Computed values

formula & space group & case & functional & remark & bulk elastic modulus [GPa] \\
\hline
CaNiF$_6$ & R-3 & - & PBEsol+U & - & 54 \\
MnFe$_8$Pt$_2$Ni & Pmm2 & - & PET-OMat-S (machine-learned potential) & - & 137 \\
HfCuGa & Pnma & - & SevenNet-0 (machine-learned potential) & - & 132 \\
Cu$_3$InSe$_6$ & Cmmm & - & MACE-MPA-0 (machine-learned potential) & - & 60 \\
CdHfRh$_4$Zn$_2$ & P4/mmm & - & PET-MAD-S 1.6 (machine-learned potential) & - & 175 \\
In$_2$Ga$_2$PSb$_3$ & P-4m2 & with the lattice vectors of In$_2$Al$_2$PSb$_3$ & PBEsol & - & 49 \\
Yb$_2$H$_3$Br & P-3m1 & - & SevenNet-0 (machine-learned potential) & - & 38 \\
Rh4Zn3Sb & I4/mmm & - & PBEsol & - & 199 \\
Co$_5$PtPdNi$_3$ & Amm2 & - & EAM (force field) & - & 181 \\
CsK$_5$P$_2$ & P3m1 & - & PET-OMat-S (machine-learned potential) & - & 13 \\
Li$_2$CaGe & Fm-3m & - & PET-OMAD-S (machine-learned potential) & - & 39 \\
Cs3TaO4 & I-42m & - & MACE-MPA-0 (machine-learned potential) & - & 25 \\
Ti$_6$CoPt & I4/mmm & - & PET-OMat-S (machine-learned potential) & - & 132 \\
NbRu$_2$Zn & Fm-3m & - & HSEsol & - & 258 \\
Ti$_3$C$_2$ & P-3m1 & - & HSE06 & - & 171 \\
Cs$_2$N$_3$Cl & P4/mbm & - & SevenNet-0 (machine-learned potential) & - & 14 \\
CuSn$_2$ & Fm-3m & - & vdW-DF-C09 & - & 70 \\
IrCuO$_4$ & I4$_1$md & - & PBEsol & - & 212 \\
AuIn$_2$ & Fm-3m & - & PBEsol & - & 70 \\
C$_6$H$_{18}$B$_3$Cl$_6$N$_3$Ge$_3$ & R3c & with the lattice vectors of C$_6$H$_{18}$B$_3$Cl$_6$N$_3$Si$_3$ & r²SCAN+D3(BJ) & - & 13 \\
In$_3$Ga$_5$Se$_5$S$_3$ & P3m1 & - & PET-OMat-S+D3(BJ) (machine-learned potential) & - & 31 \\
Ni4SnSb & P4mm & - & SevenNet-l3i5 (machine-learned potential) & - & 129 \\
LiZrIrSn & F-43m & - & PET-OMat-S (machine-learned potential) & - & 137 \\
Ir$_2$CoPdSi$_2$ & P3m1 & - & PET-OMat-S (machine-learned potential) & - & 215 \\
MnFe$_3$ & Pmma & - & MACE-MPA-0 (machine-learned potential) & - & 128 \\
MgTiHgGa & Pmmm & - & r²SCAN & - & 92 \\
K$_3$NbSe$_2$Te$_2$ & Fmm2 & - & PET-OMat-S (machine-learned potential) & - & 13 \\
CrNi$_3$ & Pmmm & - & r²SCAN & doubtful & 175 \\
CrAu$_7$ & P4/mmm & - & PET-OMat-S (machine-learned potential) & - & 120 \\
Fe$_7$Co$_5$PtNi & P4mm & - & EAM (force field) & doubtful: it relaxed to a cell whose proportions differ from the given one's by over 8% & 188 \\
Li3MgO & Pm-3m & - & r²SCAN & - & 37 \\
Nb$_3$Mo$_3$SiGe & R3 & - & PET-OMAD-S (machine-learned potential) & - & 198 \\